Simulation summary

At the RPBE level, Mo self-diffusion along the coincidence interface of Mo(110) with Ti-terminated TiN(111) (matched at 14:13 surface cells, rotated by 0.8°, TiN strained by 0.2% and -2.7%) (remark: the same calculation in r2SCAN missed its lab check; an idealized interface) shows a molybdenum vacancy formation energy of 2.59 eV and a Mo self-interstitial formation energy of 4.61 eV.
At the DFT-PBEsol level, Mo self-diffusion along the Σ5 (310)[001] symmetric tilt grain boundary in bcc Mo (remark: the same calculation in r2SCAN missed its lab check) shows a molybdenum vacancy formation energy of 2.02 eV and a Mo self-interstitial formation energy of 1.99 eV.